First-principles data

Calculations on YZr4O9 [P1] (at 5 GPa) with DFT (r2SCAN) (remark: without LO-TO splitting) yield a highest Γ-point phonon frequency of 673 cm^-1.
With mBEEF, we obtain for NaIrS₂ [P3̄m1] a hole effective mass (harmonic mean over directions) of 0.901 m_e.